With PBE, we obtain for neutral Ir on the Os site in Li2IrOsO6 (R-3, rhombohedral) (40-atom supercell, referenced to the pure elements) (remark: doubtful) a formation energy of 1.1 eV.
Calculations on neutral Sr on the Ca site in Sr2CaF6 (P-3m1, trigonal) (36-atom supercell, referenced to the pure elements) with PET-OMat-S+D3(BJ) (machine-learned potential) yield a formation energy of 0.0 eV.
Calculations on a neutral vacancy on the F sublattice in rutile-type MgF2 (Mg-rich chemical potentials, 24 atoms per supercell, biaxial ε∥ = +1.5% in (001)) with PET-OMat-S+D3(BJ) (machine-learned potential) yield a formation energy of 1.7 eV.
With MACE-MPA-0 (machine-learned potential), we obtain for a neutral vacancy on the P sublattice in BaPtP (P213, cubic) (24-atom supercell, referenced to the pure elements) a formation energy of 2.6 eV.
Calculations on a neutral N interstitial in Hf2CO (R-3m) (28-atom cell, from the pure elements) with r2SCAN (remark: doubtful: it includes the strain energy of another functional's geometry) yield a formation energy of -1.5 eV.
Calculations on neutral N in an interstitial position in TiTaAl6 (Cmmm, orthorhombic) (32-atom supercell, referenced to the pure elements) with LDA yield a formation energy of -0.7 eV.
Calculations on a neutral vacancy on the Ge sublattice (next to 4 Ge) in Ge3Si (Imm2, orthorhombic) (32-atom simulation cell, Ge-rich chemical potentials) with PBE (remark: doubtful: it includes the strain energy of another functional's geometry) yield a formation energy of 1.6 eV.
With AM05, we obtain for neutral P on the As site in Al2PAs (P3m1, trigonal) (36-atom supercell, referenced to the pure elements) (remark: doubtful: it includes the strain energy of another functional's geometry) a formation energy of -0.2 eV.
Calculations on a neutral vacancy on the O sublattice (4-fold site) in InGaAl2O6 (R3, rhombohedral) (40-atom supercell, referenced to the pure elements) with MACE-MPA-0 (machine-learned potential) yield a formation energy of 5.3 eV.
Calculations on neutral In on the Se site in In4Te2SeS (P3m1, trigonal) (32-atom supercell, referenced to the pure elements) with PET-OMat-S+D3(BJ) (machine-learned potential) yield a formation energy of 2.5 eV.
With PBEsol, we obtain for a neutral vacancy on the Sc sublattice (site 3 of 4) in Sc5Al3N8 (Cmm2, orthorhombic) (32-atom supercell, referenced to the pure elements) a formation energy of 9.2 eV.
With MACE-MPA-0 (machine-learned potential), we obtain for neutral Cu in an interstitial position in NbHfTe4 (P-6m2, hexagonal) (24-atom supercell, referenced to the pure elements) (remark: doubtful: it includes the strain energy of another functional's geometry) a formation energy of 0.3 eV.
With PBEsol, we obtain for neutral Si on the Cr site in a sheet of CrSiTe3 (30-atom supercell, referenced to the pure elements) a formation energy of 0.6 eV.
Calculations on a neutral vacancy on the Hg sublattice in Hg2SO4 (P2/c, monoclinic) (28-atom supercell, referenced to the pure elements) with r2SCAN+D4 (remark: doubtful: it includes the strain energy of another functional's geometry) yield a formation energy of 2.4 eV.
Calculations on a neutral vacancy on the Al sublattice (site 1 of 2) in D022 TaAl3 (I4/mmm, tetragonal) (36-atom simulation cell, Ta-rich chemical potentials) with PBE yield a formation energy of 1.5 eV.
Calculations on a neutral native Ge interstitial in GeSi2N4 (Pm, monoclinic) (42-atom supercell, referenced to the pure elements) with r2SCAN (remark: doubtful: it includes the strain energy of another functional's geometry) yield a formation energy of 5.9 eV.
With MACE-MPA-0 (machine-learned potential), we obtain for neutral Al on the As site (site 1 of 2) in Al4As2PSb (Pm, monoclinic) (32-atom supercell, referenced to the pure elements) a formation energy of 2.5 eV.
Calculations on a neutral Li vacancy (6-fold site) in Li3As (P6/mmm) (32-atom cell, As-rich) with PBE yield a formation energy of 1.0 eV.
Calculations on a neutral N vacancy (next to 3 Nb and 3 V) in TaNbVN3 (P3m1) (24-atom cell, from the pure elements) with PBE yield a formation energy of 4.0 eV.
With WC, we obtain for neutral P on the As site (next to 4 In) in In3Al2PAs4 (Cm, monoclinic) (30-atom supercell, referenced to the pure elements) (remark: doubtful: it includes the strain energy of another functional's geometry) a formation energy of -0.1 eV.
With PBEsol, we obtain for neutral Te on the Ge site in rhombohedral GeTe (32-atom simulation cell, Ge-rich chemical potentials) a formation energy of 1.1 eV.
Calculations on a neutral vacancy on the Al sublattice (site 2 of 2) in Al2B3N5 (Cm, monoclinic) (30-atom supercell, referenced to the pure elements) with PBEsol yield a formation energy of 6.9 eV.
Calculations on a neutral O vacancy (site 1 of 6) in La2LuScO6 (Pm) (30-atom cell, from the pure elements) with r2SCAN+D3(BJ)-ATM yield a formation energy of 6.7 eV.
With PBE+D3(BJ), we obtain for neutral Ga on the Sb site (site 5 of 5) in Ga6PSb5 (P1, triclinic) (24-atom supercell, referenced to the pure elements) (remark: doubtful: it includes the strain energy of another functional's geometry) a formation energy of 0.9 eV.